BaSrAlF7 [P4/nmm] by HSE06 → calculated least direct gap 8.59 eV
BaSr2GaO4F [I4/mcm] by HSE06 → calculated least direct gap 5.87 eV